Simulation summary

Compound & Space group & System & Functional & Remark & Result \\
\hline
Sn$_2$In$_3$Ag$_3$Cu$_4$ & No. 8 & - & BEEF-vdW & - & density of states within about 0.4 eV of the Fermi energy 0.360 states/eV per atom \\
MnFe5PdNi3 & P4mm & Al substituting for Ni (site 2 of 3), 16.7% Al & SOGGA & - & density of states within about 0.4 eV of the Fermi energy 0.976 states/eV per atom; spin polarization ratio near the Fermi energy -30.55 %; total magnetization of the cell 36.15 μ_B; highest spin magnetic moment among all atomic sites 3.029 μ_B \\
In$_2$Pt & No. 225 & Au substitutional on In, 1-in-16 replacement & HSE06 & - & density of states within about 0.4 eV of the Fermi energy 0.338 states/eV per atom \\
W$_5$Ti$_3$O$_{16}$ & No. 1 & - & PBEsol & - & density of states within about 0.4 eV of the Fermi energy 0.415 states/eV per atom \\
SrMg6Ge2 & P4/mmm & Ga substituting for Ge, 1 in 8 & PBEsol+D3(BJ) & - & density of states within about 0.4 eV of the Fermi energy 0.351 states/eV per atom \\
GaIr$_3$Sc$_2$ & No. 164 & In substitutional on Ga, 1-in-6 replacement & r2SCAN & doubtful & density of states within about 0.4 eV of the Fermi energy 0.200 states/eV per atom \\
FeRuCaSi$_2$ & No. 119 & Cu substitutional on Fe, 1-in-5 replacement & PBEsol & doubtful: the average over energy may be far from the value at the Fermi level itself, and can even change the other way & density of states within about 0.4 eV of the Fermi energy 0.658 states/eV per atom \\
CaYPd5Ge2 & P4/mmm & neutral H interstitial, 36-atom cell & HSE06 & - & density of states within about 0.4 eV of the Fermi energy 0.359 states/eV per atom \\